{"compound": "Pd6SnPb", "space_group": "Fm-3m", "method": "LDA", "remark": "doubtful: it includes the strain energy of another functional's geometry", "energy of mixing from Pd3Pb and Pd3Sn in the Pm-3m structure [meV/atom]": 5.167}